{"compound": "Cu₂In₂PdPtZr₂", "space_group": "P4̄m2", "system": "Fe_Cu defect (site 1 of 2), 1 out of 8", "method": "GGA-PBEsol", "density of electronic states g(E) within roughly 0.4 eV on either side of the Fermi level [states/eV per atom]": 0.446, "spin polarisation in the vicinity of the Fermi level [%]": -1.46, "total spin moment per cell [Bohr magnetons]": 2.136, "largest atomic spin magnetic moment [Bohr magnetons]": 2.050}
{"compound": "GaAl3Sb2As2", "space_group": "Amm2", "method": "PET-OMat-S (machine-learned potential)", "shear modulus (VRH average) [GPa]": 32.81, "Young's modulus (Voigt–Reuss–Hill average) [GPa]": 82.23, "highest Gamma-point phonon wavenumber of the calculated cell [cm^-1]": 339.7, "ν_H": 0.253, "theoretical Vickers hardness (H_v, empirical model) [GPa]": 4.954, "longitudinal wave speed c_L in a polycrystal [km/s]": 4.853}
{"compound": "RuV₇(100) surface", "space_group": "I4/mmm", "system": "4.2 Å slab", "method": "HSE", "E_vac − E_F [eV]": 4.70}
{"compound": "CuGaIrZn", "space_group": "I4̄m2", "method": "HSE12", "calculated band gap E_g [eV]": 0.00}